compound; space group; system; method; remark; result; expt.
NaGe2N3; Cmc21; -; r2SCAN+rVV10; -; net magnetization 0.00 μB/atom; -
Sc16PtCu32Ga15; Im-3m, No. 229; -; DFT-r2SCAN; -; "modulus of rigidity 44 GPa; E 118 GPa"; -
Sb2F7; P2_1/m, No. 11; F vacancy (VF); the study of a defect in DD-RSH-CAM (on r2SCAN+rVV10's structures); -; "E_A − E_VBM of the defect (DD-RSH-CAM) 4.97 eV; depth of the deepest F vacancy level from the nearest band edge (DD-RSH-CAM) 2.72 eV; F vacancy's donor level below the conduction-band bottom, by DD-RSH-CAM 2.72 eV"; -
ordered GeTe0.25Se0.75; R3m, No. 160; -; r2SCAN+rVV10; -; "volumetric mass density 5.56 g cm⁻³; decomposition energy (negative if stable) 66 meV per atom; cohesive energy 3.48 eV per atom"; -
Zr4Ir2N(100) surface; Fd-3m, No. 227; -; DFT-r2SCAN; -; E_surf 2.01 J m⁻²; -
NaZnAs; P4/nmm; -; DFT-r2SCAN; -; K_0 44 GPa; -
Ti2ZnN; Cmcm; -; DFT-r2SCAN; -; "volumetric mass density 5.78 g cm⁻³; decomposition energy (negative if stable) -8 meV per atom; cohesive energy 5.08 eV per atom; electronic DOS g(E_F) 0.53 per eV per atom"; -
Ca4Co3O10; P2_1/c, No. 14; -; DFT-r2SCAN; the magnetic order is undecided; net magnetization 0.18 μB/atom; -
LaIr3Ge2; P6/mmm, No. 191; -; r2SCAN+rVV10; -; net magnetization 0.00 μB/atom; -
NaRu2Ga2C; P4/mmm, No. 123; -; DFT-r2SCAN; -; mean atomic volume 15.4 Å^3/atom; -
PbSc2S4; Pnma; -; r2SCAN+rVV10; -; "volumetric mass density 4.71 g cm⁻³; decomposition energy (negative if stable) -14 meV per atom; cohesive energy 5.18 eV per atom"; PbSc2S4 (orthorhombic): density 4.711 g/cm³ (X-ray density)
Hf15CdSi16; Cm; -; DFT-r2SCAN; -; mean atomic volume 17.1 Å^3/atom; -
BaDy2MnO5; Pnma; (011) surface; r2SCAN+U; 4f levels left out; VBM depth below vacuum 2.99 eV; -
wurtzite-derived Mg2SbN3; -; -; DFT-r2SCAN; -; E_form -0.53 eV per atom; -
TbFeAl(001) surface; Amm2, No. 38; -; DFT-r2SCAN; -; E_surf 1.50 J m⁻²; -
Sc4GaTe3(010) surface; P2/c, No. 13; -; DFT-r2SCAN; -; E_surf 0.67 J m⁻²; -